Computed values

Task: estimate the SevenNet-l3i5+D3(BJ) (machine-learned potential) result for YBa2O3F (P4/nmm) (remark: without LO-TO splitting).
Answer: top optical phonon 571 cm⁻¹

Q: What does r²SCAN give for Al5N2P2As (Imm2) (on the lattice of Ga5N2P2As) (remark: without LO-TO splitting)?
A: The top optical phonon is 572 cm⁻¹.

Q: What does HSE06 give for La3PdAl3Si2 (P-62m) (remark: without LO-TO splitting)?
A: The top optical phonon is 295 cm⁻¹.

Task: estimate the PBEsol result for Cu2Zr (P2_1/m) (lattice parameters set to ZrGe2 values) (remark: without LO-TO splitting).
Answer: top optical phonon 221 cm⁻¹

Task: estimate the PBEsol result for ZrCuIn (F-43m) (remark: without LO-TO splitting).
Answer: top optical phonon 217 cm⁻¹

Task: estimate the MACE-MPA-0+D3(BJ) (machine-learned potential) result for RhO2F6 (P-1) (remark: without LO-TO splitting).
Answer: top optical phonon 1610 cm⁻¹

Q: What does PBEsol give for Sc3AgAs2Se2 (P-4m2) (lattice parameters set to AgAl3As2Se2 values) (remark: without LO-TO splitting)?
A: The top optical phonon is 347 cm⁻¹.

Task: estimate the HSE06 result for RbAcSe2 (P63/mmc) (remark: without LO-TO splitting).
Answer: top optical phonon 170 cm⁻¹

Task: estimate the rVV10 result for Y4Se3SCl4 (Fmm2) (remark: without LO-TO splitting).
Answer: top optical phonon 271 cm⁻¹

Task: estimate the PBEsol result for FeB2 (iron diboride) (P6/mmm) (remark: without LO-TO splitting).
Answer: top optical phonon 807 cm⁻¹

Q: What does PBEsol give for MoSi2-type AlCr2 (+1.6% (110) biaxial strain, out-of-plane dimension fixed) (remark: without LO-TO splitting)?
A: The top optical phonon is 385 cm⁻¹.

Task: estimate the PET-OMat-S (machine-learned potential) result for Ta3Mn (Cmmm) (remark: without LO-TO splitting).
Answer: top optical phonon 243 cm⁻¹

Q: What does PBEsol give for Pd3Mo (P6_3/mmc) (remark: without LO-TO splitting)?
A: The top optical phonon is 236 cm⁻¹.

Task: estimate the MACE-MPA-0+D3(BJ) (machine-learned potential) result for YHOSe (P21/m) (-3% biaxial strain in the (001) plane) (remark: without LO-TO splitting).
Answer: top optical phonon 3337 cm⁻¹

Task: estimate the r²SCAN result for BaV2O6 (barium metavanadate) (Pbam) (remark: without LO-TO splitting).
Answer: top optical phonon 987 cm⁻¹

Task: estimate the GAM result for Ru2PbO6 (P-31m) (remark: without LO-TO splitting).
Answer: top optical phonon 584 cm⁻¹